Computed values

G0W0@r2SCAN + r2SCAN+rVV10 relaxation energies run on 2H-MoS2 (P63/mmc), Pd on Mo's site (remark: less sure for a partly filled d or f shell; a lower state may be missing; not converged with the cell's size; not checked against measurements) finished: (0/-) defect level above the top of the valence band = 0.60 eV
DD-RSH-CAM run on α-aluminum oxide (R-3c), K-on-Al substitution (remark: a charge may not be stable; the host's gap may be too wide) finished: (0/-) defect level above the top of the valence band = 3.35 eV, (0/-) defect level below the bottom of the conduction band = 6.63 eV, (-/2-) defect level above the top of the valence band = 3.43 eV, (-/2-) defect level below the bottom of the conduction band = 6.55 eV
r²SCAN run on diamond cubic Si (Fd-3m), Mn on Si's site, in its lowest form at each charge finished: (0/-) defect level above the top of the valence band = 0.52 eV, shift per unit pressure of the (0/-1) defect level measured from the valence band edge, ET − EV = 4 meV/GPa, pressure coefficient of EC − ε(0/-1) = -22 meV/GPa; vs experiment: Si (Fd-3m): defect level below the conduction band 0.43 eV (for Mn, acceptor, 0/-, substitutional)
G0W0@r2SCAN + r2SCAN relaxation energies run on zinc-blende AlAs (F-43m), interstitial Cu (remark: a lower state may be missing; less sure for a partly filled d or f shell; a charge may not be stable; not converged with the cell's size; not checked against measurements) finished: (0/-) defect level above the top of the valence band = 2.31 eV